First-principles data

| Compound | Space group | Method | Result |
|---|---|---|---|
| Ca2RuO4 | Pbca | r2SCAN | Ca-projected mean phonon frequency 223 cm^-1; Ru-projected mean phonon frequency 244 cm^-1; O-projected mean phonon frequency 409 cm^-1 |
| alpha-Na2MgPb | - | r2SCAN | average phonon frequency 126 cm^-1; Debye temperature from the mean phonon frequency 241 K; widest gap in the phonon density of states 42 cm^-1; energy of zero-point lattice vibrations 23.3 meV per atom; isochoric specific heat capacity (298 K) 0.347 J g⁻¹ K⁻¹ |
| Sr2AlWO6 | I4/mmm | r2SCAN+U | Sr-projected mean phonon frequency 134 cm^-1; Al-projected mean phonon frequency 404 cm^-1; W-projected mean phonon frequency 199 cm^-1; O-projected mean phonon frequency 426 cm^-1 |
| ordered Hf0.5Zr0.5O2 | P-4m2 | r2SCAN | Hf-projected mean phonon frequency 146 cm^-1; Zr-projected mean phonon frequency 216 cm^-1; O-projected mean phonon frequency 453 cm^-1 |
| Bi3FeO7 | P2_1 | r2SCAN+U | Bi-projected mean phonon frequency 117 cm^-1; Fe-projected mean phonon frequency 224 cm^-1; O-projected mean phonon frequency 368 cm^-1 |
| Dy2TiO5 | Pnma | r2SCAN | Dy-projected mean phonon frequency 137 cm^-1; Ti-projected mean phonon frequency 372 cm^-1; O-projected mean phonon frequency 433 cm^-1 |
| LiSrP | P6_3/mmc | r2SCAN | Li-projected mean phonon frequency 350 cm^-1; Sr-projected mean phonon frequency 108 cm^-1; P-projected mean phonon frequency 205 cm^-1 |
| FePO4 | Pna2_1 | r2SCAN+U | Fe-projected mean phonon frequency 274 cm^-1; P-projected mean phonon frequency 634 cm^-1; O-projected mean phonon frequency 501 cm^-1 |
| BaCa2RhO5 | Immm | r2SCAN | average phonon frequency 298 cm^-1; Debye temperature from the mean phonon frequency 572 K; widest gap in the phonon density of states 93 cm^-1; energy of zero-point lattice vibrations 55.5 meV per atom; isochoric specific heat capacity (298 K) 0.462 J g⁻¹ K⁻¹ |
| Ag2BiInS4 | Pmn2_1 | r2SCAN+rVV10 | Ag-projected mean phonon frequency 67 cm^-1; Bi-projected mean phonon frequency 75 cm^-1; In-projected mean phonon frequency 123 cm^-1; S-projected mean phonon frequency 228 cm^-1 |
| BaMgSi | Pnma | r2SCAN | average phonon frequency 160 cm^-1; Debye temperature from the mean phonon frequency 306 K; widest gap in the phonon density of states 31 cm^-1; energy of zero-point lattice vibrations 29.7 meV per atom; isochoric specific heat capacity (298 K) 0.372 J g⁻¹ K⁻¹ |
| ordered ZnSe0.5S0.5 | P3m1 | r2SCAN | Zn-projected mean phonon frequency 148 cm^-1; Se-projected mean phonon frequency 167 cm^-1; S-projected mean phonon frequency 264 cm^-1 |
| AgGaSiSe4 | I-4 | r2SCAN+rVV10 | Ag-projected mean phonon frequency 79 cm^-1; Ga-projected mean phonon frequency 176 cm^-1; Si-projected mean phonon frequency 360 cm^-1; Se-projected mean phonon frequency 152 cm^-1 |
| Li2CuO2 | Immm | r2SCAN | Li-projected mean phonon frequency 452 cm^-1; Cu-projected mean phonon frequency 218 cm^-1; O-projected mean phonon frequency 421 cm^-1 |
| CrAsSe3 | Pnma | r2SCAN+rVV10 | Cr-projected mean phonon frequency 227 cm^-1; As-projected mean phonon frequency 143 cm^-1; Se-projected mean phonon frequency 149 cm^-1 |
| CrV(PO4)2F2 | P-1 | r2SCAN+U | Cr-projected mean phonon frequency 313 cm^-1; V-projected mean phonon frequency 359 cm^-1; P-projected mean phonon frequency 617 cm^-1; O-projected mean phonon frequency 517 cm^-1; F-projected mean phonon frequency 333 cm^-1 |